Computed values

Task: estimate the DD-PBE0 on r2SCAN geometries result for a-SiOₓ, x = 1.5, with a single La interstitial (total charge +3, E_F halfway between the band edges, sample mean over cells with the metal at each cell's lowest-energy site) (remark: not checked against measurements; the glass is a bond-switching model; the glass settled further in some cells).
Answer: solution energy relative to a free La atom -2.00 eV

Task: estimate the RPBE//rev-vdW-DF2 result for the reaction Ru(Me-amd)2* → Ru(CH3NC(CH3)NCH2)(Me-amd)* + H* on Al-terminated RuAl(100) (Me-amd: N,N'-dimethylacetamidinate) (remark: this method puts whole depositions too far uphill).
Answer: energy change of the surface reaction, each species adsorbed on its own -0.06 eV

Q: What does transition-state theory with Eckart tunneling on ωB97M-V//ωB97X-D3(BJ) give for the gas-phase reaction Al(CH3)3 + cyclo[NHSiH2NHSiH2] → Al(NHSiH2NHSiH2CH3)(CH3)2 (second reactant: a molecular model of a silazane ring of two Si; surface modeled: silicon nitride) (remark: not checked against measurements; a structure keeps a stray imaginary mode; overstated, as the saddle lies below the reactants)?
A: The log10 k at 100 °C (high-pressure limit, k in cm³ molecule⁻¹ s⁻¹) is -12.2, the log10 k at 200 °C (high-pressure limit, k in cm³ molecule⁻¹ s⁻¹) is -12.9, the log10 k at 300 °C (high-pressure limit, k in cm³ molecule⁻¹ s⁻¹) is -13.3 and the log10 k at 400 °C (high-pressure limit, k in cm³ molecule⁻¹ s⁻¹) is -13.5.

Q: What does r²SCAN give for the bcc Mo(110) metal-to-metal contact with an interfacial layer of melt-quenched Mo2O5, ca. 4 Å thick (small samples, N = 3, lowest-energy one taken, film stack named from the bottom layer upward, close-packed directions parallel) (remark: a learned potential made the glass; the film has reacted with the leads)?
A: The mean Bader net charge q of the O atoms in the interfacial layer is -1.17 e and the mean Bader net charge q of the Mo atoms in the interfacial layer is 1.27 e.